Calculated properties

Crystal & System & Theory & Remark & E$_{seg}$,min (bulk interstitial reference in HfO$_2$, negative = bound) [eV] \\
\hline
interstitial H at the (100) twin boundary in monoclinic HfO2 & charge state +1, one solute atom per 1.10 nm² & GGA-PBEsol & not checked against measurements; no finite-size charge correction & -0.02 \\